DFT results

- Np$_{3}$Tl$_{3}$NaS$_{8}$ in #166: r2SCAN+rVV10 shifted to the HSE06 gap calculated onset above band gap 0.43 eV, onset of direct absorption at 10 per μm 2.98 eV, direct absorption at 589 nm 0.00 per μm, efficiency of an ideal solar cell 0.5 μm thick by direct absorption 13.0 %
- Al$_{3}$Au$_{2}$NiZrSc$_{2}$ in #38: r2SCAN resistivity times mean free path along worst axis 34.1 ×10⁻¹⁶ Ω m²
- Nd$_{2}$(C$_{2}$O$_{4}$)(HPO$_{3}$)$_{2}$·4H$_{2}$O in #2: r2SCAN field gradient Vzz (C) 3.84 ×10²¹ V/m², field gradient's asymmetry (C) 0.27, field gradient Vzz (P) 2.36 ×10²¹ V/m², field gradient's asymmetry (P) 0.73
- C21H16O in P-1: r2SCAN + SOC valence spin splitting 0.00 meV, valence spin splitting coefficient α 0.00 eV Å, conduction spin splitting 0.00 meV, conduction spin splitting coefficient α 0.00 eV Å
- GaCu$_{4}$Ge in #63: r2SCAN interband ε2 (0.5 eV) 111, interband ε2 (0.75 eV) 61, interband ε2 (1 eV) 35, interband ε2 (1.25 eV) 25, interband ε2 (1.5 eV) 23, interband ε2 (2 eV) 15
- AgInZrS4 in Imma: r2SCAN mean electron effective mass 0.46 m_e
- Rh$_{3}$Cs$_{2}$S$_{4}$ in #69: HSE06 sizes of the largest moments within atomic spheres (Rh) 0.73 μB, sizes of the largest moments within atomic spheres (S) 0.12 μB
- InCu$_{6}$Ge in #187: r2SCAN electrons per atom (filled shells, Cu 3d) 9.8, band centre from the Fermi level (filled shells, Cu 3d) -3.28 eV, electrons per atom (filled shells, In 5s) 1.3, band centre from the Fermi level (filled shells, In 5s) -6.62 eV, electrons per atom (filled shells, In 5p) 2.8, band centre from the Fermi level (filled shells, In 5p) -3.78 eV
- Ni$_{3}$La$_{2}$As in #69: r2SCAN reflectance (450 nm) 51 %, reflectance (550 nm) 55 %, reflectance (633 nm) 60 %, reflectance (650 nm) 60 %
- TiPtLi$_{4}$O$_{6}$ in #5: r2SCAN shifted to the HSE06 gap refractive index at 589 nm (perpendicular to the ab plane) 2.13, refractive index at 589 nm (along b) 2.29, refractive index at 589 nm (along a) 2.30
- IrRu in #51: r2SCAN unscreened plasma energy of free electrons 8.36 eV, least unscreened plasma energy over polarisations 8.05 eV, sunlight absorbed by an opaque piece 28 %, daylight through a 10 nm film 8 %, width of hyperbolic range 0.00 eV, mean interband ε2 from 800 to 2500 nm 43
- Zr$_{2}$Hf$_{2}$Mg in #63: r2SCAN electrons per atom (filled shells, Hf 5d) 3.1, band centre from the Fermi level (filled shells, Hf 5d) -1.60 eV, electrons per atom (filled shells, Zr 4d) 3.3, band centre from the Fermi level (filled shells, Zr 4d) -1.32 eV